compound	symmetry	case	functional	remark	work function Φ [eV]
(001)-oriented Cd₂P₃I surface	C2/c	d_slab = 14.7 Å	revPBE	doubtful: a missing or small moment may come from starting with too little spin, or none	4.80